{"formula": "F/H-terminated GaN(10-10) (one F per surface Ga, one H per surface N)", "case": "etch step *Ga + *NH2 + HF(g) → *Ga-F + NH3(g) (HF turning NH2 into NH3; once the site has reacted with 1 HF), simulation box with 0.99 nm² in-plane area", "xc": "r2SCAN+rVV10", "remark": "not checked against measurements; a higher saddle may lie on the way; the saddle covers only a later part of the step", "activation energy Ea with respect to the adsorbed reactant state [eV]": 1.07, "E(TS) − E(separated reactants) [eV]": 0.41}
{"formula": "wurtzite AlN", "sg": "P63mc", "case": "B on Al's site next to a vacancy of N, net spin 0 μB at charge +3 and 1 μB at charge +2", "xc": "DFT-r2SCAN", "remark": "such values missed their lab check", "luminescence band width at 0 K for capture of an electron by the defect with charge +3 [eV]": 0.54}
{"formula": "unmodified iridium (111)", "case": "ordered monolayer of the phosphonic acid C6H7O3P (R-PO(OH)2 → RPO3H* + ½ H2, R = phenyl), 5.24 × 10¹⁴ molecules/cm², 2 per cell", "xc": "BEEF-vdW on rev-vdW-DF2 geometries", "remark": "not checked against measurements; a thicker slab probably binds a little more strongly", "SAM formation energy per molecule vs the unfunctionalized surface and gas-phase precursor (negative if exothermic) [eV]": -0.67}
{"formula": "bare (-111)-oriented monoclinic ZrO2 surface", "case": "ordered monolayer of the phosphonic acid C7H9O3P (R-PO(OH)2 → RPO3H* + H*, R = benzyl, H* on a surface anion), 2.25 × 10¹⁴ molecules/cm², 1 per cell", "xc": "rev-vdW-DF2", "remark": "not checked against measurements; protons moved, so the layer isn't quite the equation's product", "SAM formation energy per molecule vs the unfunctionalized surface and gas-phase precursor (negative if exothermic) [eV]": -3.83, "ΔE_rxn per unit area (vs uncoated surface + gas, negative if exothermic) [eV/nm²]": -8.6}
{"formula": "the reaction SiH2Cl2* → SiHCl2* + H* on Si-terminated tetragonal WSi2(112) precovered with 4.0 N(CH3)2 per nm²", "case": "1.24 nm² cell", "xc": "r2SCAN+rVV10//rev-vdW-DF2", "remark": "not checked against measurements", "energy of reaction with all species adsorbed separately [eV]": -0.66}
{"formula": "rutile GeO2", "sg": "P42/mnm", "case": "interstitial Mg, charge +2, no free-carrier scattering, 1e20 defects/cm³, averaged over directions", "xc": "PBEsol (partly with r2SCAN force constants) + T-matrix and Boltzmann transport", "remark": "the same calculation in r2SCAN missed its lab check on dopants that give free carriers; the defect's scattering is probably a little low", "LTC at 300 K with the defect modelled as massless and altering only the interatomic force constants [W/(m·K)]": 29.5}
{"formula": "a-InGaZnO (In:Ga:Zn = 1:3:2)", "case": "O atom (of a hydroxyl; neighbours Ga at 1.88 Å (which has 5 O), Zn at 2.10 Å (5 O); H at 0.971 Å; 0.97 Å from the defect) at an O vacancy holding two H (charge +2; as one H on metal and a hydroxyl; the missing O was bonded to 1 Ga and 3 Zn; nearest metals Zn at 1.8 Å, Zn at 1.9 Å, Ga at 2.2 Å, Zn at 2.9 Å and Ga at 3.3 Å)", "xc": "HSE06 on r2SCAN geometries", "remark": "such values missed their lab check; a learned potential made the glass", "C_Q(¹⁷O) [MHz]": -6.45, "asymmetry parameter η of the electric field gradient tensor": 0.81}
{"formula": "amorphous gallium-zinc oxide (1:1 Ga:Zn)", "case": "Zn atom (bonded to 4 O; 3.33 Å from the defect) at an O vacancy (charge +2; the missing O was bonded to 1 Ga and 2 Zn; nearest metals Zn at 1.9 Å, Ga at 2.4 Å, Zn at 2.4 Å, Ga at 2.7 Å and Zn at 2.8 Å)", "xc": "LAK on r2SCAN geometries", "remark": "such values missed their lab check; a learned potential made the glass", "⁶⁷Zn NMR quadrupolar coupling parameter C_Q [MHz]": 18.1}
{"formula": "orthorhombic Sb2Se3", "sg": "Pnma", "case": "Ta on Sb's site, on the 4c site with 5 Se neighbours at a mean 2.84 Å", "xc": "DFT-HSE06", "remark": "this charge state isn't settled", "nearest-neighbour Ta–Se distance, charge state +2 [Å]": 2.33, "Ta displacement from the ideal lattice site, charge state +2 [Å]": 0.64, "nearest-neighbour Ta–Se distance, charge state +1 [Å]": 2.55, "Ta displacement from the ideal lattice site, charge state +1 [Å]": 0.29, "nearest-neighbour Ta–Se distance, charge state -2 [Å]": 2.34, "Ta displacement from the ideal lattice site, charge state -2 [Å]": 0.70}
{"formula": "amorphous indium-zinc oxide (1:2 In:Zn)", "case": "O atom (bonded to 2 In and 2 Zn; 3.20 Å from the defect) at an O vacancy with one H 2.9 Å away (charge -1; as H on metal; the missing O was bonded to 4 Zn; the metals nearest to the vacant site are Zn at 1.5 Å, Zn at 1.6 Å, Zn at 1.8 Å, Zn at 2.3 Å and Zn at 3.2 Å)", "xc": "DFT-r2SCAN", "remark": "not checked against measurements; a learned potential made the glass; it may ionize in a larger cell; metals trap two of the electrons, and in HSE06 such forms are almost never as stable as charge +1; without the cell's charged background, about 0.2 eV higher per unit of positive charge; with the core hole its sign may differ", "initial-state O 1s core-level binding energy shift relative to the O average in the defect-free film [eV]": -0.18, "initial-state O 1s core-level binding energy shift relative to the same atom in the defect-free structure [eV]": -0.18}
{"formula": "dissociation of adsorbed SiH4 into adsorbed SiH3 and adsorbed H on the Si-terminated (011) surface of MnP-type RhSi (b < a < c setting) precovered with 8.8 Cl per nm²", "case": "slab area 1.58 × 10⁻¹⁴ cm² per cell", "xc": "rev-vdW-DF2", "remark": "the saddle is mainly another motion than the bond's breaking", "breaking Si-H bond distance at the TS [Å]": 1.49, "modulus of the imaginary harmonic frequency of the transition structure on a rigid slab [cm-1]": 104, "net atomic Bader charges summed over the adsorbate in the transition state [e]": 0.15, "ZPE difference between transition state and initial state [eV]": 0.02}
{"formula": "α-cristobalite SiO2(101) surface with 4.9 single silanol groups per nm²", "case": "band of the O-H stretch of weakly hydrogen-bonded OH bonded to Si (the higher in wavenumber of 2 such; 2 modes per cell) at the reacting site before the step O-H* + BCl3 → O-BCl2* + HCl, computational cell 1.6 nm² in area", "xc": "rev-vdW-DF2", "average bond length for the stretching mode [Å]": 0.976}
{"formula": "bare wurtzite ZnO(10-10)", "case": "C atom (in C4H10N; bonded to 3 H and C; one of 2 alike) of the adsorbed product of the step SiH2(NEt2)2 → SiH2(NEt2)* + NEt2*, coverage 0.75 per nm²", "xc": "PBEsol ΔSCF on r2SCAN+rVV10 geometries", "remark": "not checked against measurements; the product may have lower forms", "C 1s BE shift relative to C bonded to 3 H and C in isolated gas-phase BDEAS [eV]": -0.44}
{"formula": "a-InGaZnO (In:Ga:Zn = 10:1:1)", "case": "O atom (bonded to 3 In at 2.09 to 2.12 Å), melt-quench model no. 6, without defects", "xc": "LAK on r2SCAN geometries", "remark": "such values missed their lab check; a learned potential made the glass", "C_Q(¹⁷O) [MHz]": 4.49}
{"formula": "polar orthorhombic (Pca21) HfO2 with Er on 6.25% of the cation sites and compensating vacancies on 1.56% of the O sites", "case": "biaxially strained (0%) (111) film, single Hf30Er2O63 SQS, coherent polarization reversal by exchange of the polar and nonpolar spacer layers", "xc": "r2SCAN+rVV10", "remark": "4f levels left out", "transition-state volume per cation [Å3]": 33.34, "calculated bandgap energy (at the transition state) [eV]": 4.29}
{"formula": "polar orthorhombic HfO2", "sg": "Pca21, orthorhombic", "case": "Sr on the Hf site complexed with Sr on the Hf site (SrHf–SrHf), charge -1, spin 1/2, about C1 symmetry, nucleus: Hf with 7 O at 2.01 to 2.29 Å, 2.09 Å from the atom with the most spin", "xc": "r2SCAN on HSE06 geometries", "remark": "the electron may be partly the host's own", "N↑ − N↓ in the atom's Voronoi cell [electrons]": -0.010}
{"formula": "N2 on θ-TaN(0001) capped by one full layer of NH standing in for the next N layer", "case": "undissociated, 1.12 molecules/nm²", "xc": "r2SCAN+rVV10", "remark": "an idealized termination", "energy cost of deforming the surface to its adsorbed geometry [eV]": 0.00, "adsorbate deformation energy [eV]": 0.00, "interaction energy between the distorted adsorbate and distorted surface [eV]": -0.12, "nonlocal dispersion contribution to the adsorption energy [eV]": -0.09, "ΔE_ZPE on adsorption [eV]": 0.01, "highest harmonic ν̃ of the adsorbate [cm-1]": 2405}
{"formula": "wurtzite ZnS doped with 4.17% Cd on the cation sites", "case": "σ = 0, single SQS configuration, Zn46Cd2S48", "xc": "DFT-r2SCAN", "remark": "not checked against measurements", "kt² [%]": 0.3}
{"formula": "ordered Hf0.5Zr0.5O2", "sg": "Pc, monoclinic", "case": "N on the O site (NO), O site, CN = 2 Hf + 2 Zr, ⟨d⟩ = 2.19 Å, M = 0 μB (q = +5) and 1 μB (q = +4), metastable geometry for q = +5", "xc": "DFT-HSE06", "remark": "it has rearranged away from the named sites; one charge is never the lowest (negative U); an unsure charge correction; a lower structure may be missing; such energies were too low in their lab check", "vertical emission energy for radiative electron capture at charge state +5 [eV]": 3.83}
{"formula": "gaseous Mo(NtBu)2H2", "case": "name: bis(tert-butylimido)dihydridomolybdenum", "xc": "G0W0@ωB97X-D3(BJ)//ωB97X-D3(BJ)", "remark": "not checked against measurements", "ionization energy of occupied level 13, counted from the highest, degenerate levels grouped [eV]": 15.5, "ionization energy of occupied level 14, counted from the highest, degenerate levels grouped [eV]": 15.7, "ionization energy of occupied level 15, counted from the highest, degenerate levels grouped [eV]": 17.8, "ionization energy of occupied level 16, counted from the highest, degenerate levels grouped [eV]": 22.5, "ionization energy of occupied level 17, counted from the highest, degenerate levels grouped [eV]": 22.9, "ionization energy of occupied level 18, counted from the highest, degenerate levels grouped [eV]": 26.8}
{"formula": "initially bare Mo(100), after adsorbing 1.3 H per nm²", "case": "reaction H(g) → H(surface), 0.79 nm² cell", "xc": "rev-vdW-DF2//r2SCAN+rVV10", "remark": "r2SCAN+rVV10 missed its lab check; r2SCAN+rVV10's magnetism here may be an artefact", "avg. reaction energy, zero to current coverage [eV]": -3.15}
{"formula": "pristine α-Al2O3(1-102)", "case": "ordered monolayer of the sulfonic acid C10H5F17O3S (R-SO3H → RSO3* + H*, R = 1H,1H,2H,2H-perfluorodecyl, H* on a surface anion), 2.74 × 10¹⁴ molecules/cm², 2 per cell", "xc": "rev-vdW-DF2", "remark": "this kind of calculation missed its lab check; such tilts were far too large", "tail tilt ⟨θ⟩ from the surface normal [degrees]": 44.5}
{"formula": "second intermediate in the aqueous cleavage of the Si-Si bond of SiH3-SiH3 (a cluster model of silicon) by HF2⁻", "case": "4 further explicit waters, etchant at 1 mol/L, associative path; at this point: with the bond broken and a new group on the center", "xc": "B3LYP-D4/C-PCM", "internuclear distance of the scissile Si–Si bond to the leaving group [Å]": 3.511, "d(Si–F) of the new bond [Å]": 1.660, "angle between the newly formed bond and the leaving-group bond [degrees]": 162}
{"formula": "MoP", "sg": "P-6m2, hexagonal", "case": "Bi diffusing by the vacancy mechanism, Mo-site substitutional–vacancy pair, vacancy also on the Mo site", "xc": "DFT-r2SCAN", "remark": "a structure wasn't relaxed in its final electronic state", "QB(Bi, TS) from Bader charge analysis [e]": 0.84, "magnetic moment of Bi at the transition state [μB]": 0.01, "saddle-point relaxation volume [Å3]": 21.7, "d_min(Bi-P) at the TS [Å]": 2.63, "d_min(Bi-Mo) at the TS [Å]": 3.20}
{"formula": "beta-Ga2O3", "sg": "C2/m", "case": "Na on Ga's site, octahedral Ga site, neutral, 1e20 defects/cm³", "xc": "r2SCAN + T-matrix and Boltzmann transport", "remark": "this method missed its lab check; rough, as an atom is too loosely held to be harmonic", "mean inverse phonon lifetime at 1.5 THz from defect-induced force-constant changes alone [ns⁻¹]": 27, "mean inverse phonon lifetime at 2 THz from defect-induced force-constant changes alone [ns⁻¹]": 37, "mean inverse phonon lifetime at 3 THz from defect-induced force-constant changes alone [ns⁻¹]": 140, "mean inverse phonon lifetime at 4 THz from defect-induced force-constant changes alone [ns⁻¹]": 130, "mean inverse phonon lifetime at 6 THz from defect-induced force-constant changes alone [ns⁻¹]": 130}
{"formula": "ordered Sc0.125Al0.875N", "sg": "Cm, monoclinic", "case": "Er on the Al site (ErAl), chemically ordered alloy, 2a site, 4 N neighbors, mean bond length 1.91 Å", "xc": "DFT-HSE06", "remark": "this charge state isn't settled", "nearest-neighbour Er–N distance, charge state 0 [Å]": 2.16, "Er displacement from the ideal lattice site, charge state 0 [Å]": 0.06}
{"formula": "the aqueous cleavage of the Ge-O bond of Ge(OH)3-OSiH3 (a cluster model of SiGe's oxide) by OH⁻", "case": "6 further explicit waters, etchant at 1 mol/L, an alternative to the lowest path found, associative path", "xc": "ωB97M-V/SMD//B3LYP-D4", "remark": "this method missed its lab check", "largest free energy barrier at 25 °C measured from the reactants or any preceding minimum [kJ mol⁻¹]": 32.8}
{"formula": "tungsten on the gallium site near the interface of a-Al2O3 on a-InGa3Zn2O8", "case": "in the amorphous InGa3Zn2O8, 6.4 Å away from interface 1", "xc": "DFT-r2SCAN", "remark": "one site in one model; one charge is only metastable; the glass itself may hold the carrier; includes a wider rearrangement of the stack; an unsure charge correction", "defect level (+3/+2) above EV of a-InGa3Zn2O8 [eV]": 1.91}
{"formula": "amorphous In-Zn oxide (In:Zn = 1:5)", "case": "O atom (bonded to 1 In and 3 Zn; 2.79 Å from the defect) at interstitial H (charge +1; as a hydroxyl; nearest metals Zn at 2.3 Å, Zn at 2.4 Å, Zn at 2.5 Å, Zn at 2.5 Å and Zn at 2.8 Å)", "xc": "DFT-r2SCAN", "remark": "not checked against measurements; a learned potential made the glass; without the cell's charged background, about 0.2 eV higher per unit of positive charge; with the core hole its sign may differ", "initial-state O 1s core-level binding energy shift relative to the O average in the defect-free film [eV]": -0.14, "initial-state O 1s core-level binding energy shift relative to the same atom in the defect-free structure [eV]": 0.17}
{"formula": "transfer of one hydrogen atom from CH3CH2OH* to the surface, leaving CH3CHOH*, on Rh(111) initially covered with 1.9 EtCp groups/nm²", "case": "slab area 1.57 × 10⁻¹⁴ cm² per cell", "xc": "rev-vdW-DF2", "remark": "this method missed its lab check on clean surfaces' barriers; any barrier to entering the layer is left out", "apparent activation barrier, referenced to the gas-phase reactant [eV]": 0.10}
{"formula": "hexagonal La2O3", "sg": "P-3m1, trigonal", "case": "Cr on the La site (CrLa), charge -1, spin 2, about C1 symmetry, nucleus: La with 7 O at 2.34 to 2.80 Å, 4.03 Å from the atom with the most spin", "xc": "DFT-HSE06", "remark": "hardly checked against measurements for such a metal; the isotropic part lacks core polarization", "¹³⁹La isotropic hyperfine coupling constant [MHz]": 1.68, "anisotropic HF constant b of ¹³⁹La (defined by A∥ = a + 2b) [MHz]": 0.26}
{"formula": "surface step Si3H8* + Br* → SiH3SiH2SiH2* + HBr* on the Sc/Si-terminated (010) surface of ScSi, indexed with axes c < a < b", "xc": "harmonic transition-state theory on r2SCAN+rVV10//rev-vdW-DF2", "remark": "the same calculation in rev-vdW-DF2 missed its lab check on barriers; no saddle, and the path may rise further", "log10(kf/s⁻¹) at 200 °C, per site at unit coverages": -18.9, "log10(kf/s⁻¹) at 300 °C, per site at unit coverages": -12.9, "log10(kf/s⁻¹) at 400 °C, per site at unit coverages": -8.7}